Crystal; Space group; Case; Method; Remark; Result
ZrVCo; Imma, No. 74; -; DFT-HSE06; doubtful: it relaxed to a cell whose proportions differ from the given one's by over 8%; ΔEf -0.03 eV/atom
BeMg₃Se₄; R3m, No. 160; -; SOGGA; doubtful: it includes the strain energy of another functional's geometry; ΔEf -0.96 eV/atom
Zr₃Ti₂Zn; P4/mmm, No. 123; -; DFT (LDA); -; mean atomic volume 18.3 Å3/atom
B8 AlAs; -; ε_biax = +2.4% in the (0001) plane, all other strains zero; DFT-HSE06; -; wavenumber of the lowest-lying optical phonon at the Brillouin zone centre (negative if imaginary) 129.4 1/cm
Cs₂KInBr₄; P2/m, No. 10; external pressure of 1.5 GPa; DFT-r2SCAN; -; "maximum first-shell bond length around bromine 3.534 Å; relative change in volume ΔV/V0 -8.031 %"
Hg₂Zn₄S₅Se; R3m, No. 160; biaxial ε∥ = +2%, (0001) plane; PET-OMat-S (machine-learned potential); without LO-TO splitting; highest optical phonon frequency at Γ 312 1/cm
ordered InP₀.₂₅As₀.₇₅; C2/m, No. 12; -; PET-OMat-S (machine-learned potential); -; ΔEf -0.02 eV/atom
Hg3In3As2PSe3; Cm; -; DFT (LDA); doubtful: the gap is so narrow that the bands may be crossed or inverted; calculated energy band gap 0.04 eV